Computed values

Within r²SCAN, CsHgF3 (space group P4/mmm) is found to have a magnetic moment of 0.00 μB/atom.
Within HSEsol, BiTh$_{3}$Se$_{4}$I (space group Pm) is found to have a computed bandgap of 0.29 eV.